GaB3As3Sb (P3m1)
functional: DFT-LDA
theoretical band gap: 0.00 eV

Pd6Ag2B (Fm-3m)
functional: PET-MAD-S 1.6 (machine-learned potential)
longitudinal speed of sound in a polycrystal: 4.370 km/s
transverse speed of sound in a polycrystal: 2.124 km/s
elastic Debye temperature: 289.7 K

YZn2Ga2 (I4/mmm)
functional: HSE
energy of formation: -0.46 eV per atom

La2InFeO6 (R-3), on the lattice of La2GaFeO6
functional: r²SCAN
remark: without LO-TO splitting
top optical phonon: 771 cm⁻¹

Cs2HgSiSe4 (I-42m)
functional: GGA-PBEsol
lowest optical phonon at the zone centre (negative if imaginary): 33.06 cm⁻¹
mean electronic relative permittivity: 5.571
long-wavelength refractive index (mean over directions): 2.360

Pb2STe (R-3m)
functional: GW (G₀W₀@r2SCAN)
theoretical smallest direct gap: 0.996 eV

FeNi2Te4 (C2/m), +1% biaxial strain in the (001) plane
functional: CHGNet 0.3.0 (machine-learned potential)
lowest optical phonon at the zone centre (negative if imaginary): 40.43 cm⁻¹

NbZn2 (P6/mmm)
functional: PBEsol+DMFT
largest lasting moment of a d shell in the paramagnet: 0.120 μB
largest instantaneous moment of a d shell: 1.810 μB
mass enhancement of the quasiparticles: 1.149

MgLa2GeO6 (R-3), at 10 GPa
functional: WC
theoretical smallest direct gap: 4.463 eV

CsTlZrF6 (P312)
functional: r²SCAN
lattice constant a: 6.648 Å
density: 4.211 g/cm³
mean distance to the nearest neighbour: 2.216 Å

K2NbSbO6 (Fm-3m)
functional: GGA-PBEsol
Poisson's ratio (Hill average): 0.226
longitudinal speed of sound in a polycrystal: 8.134 km/s
transverse speed of sound in a polycrystal: 4.838 km/s
elastic Debye temperature: 685.5 K

Hg4SeTe3 (I-42m)
functional: HISS+SOC
remark: doubtful: so small a gap may close between the k-points
theoretical band gap: 0.03 eV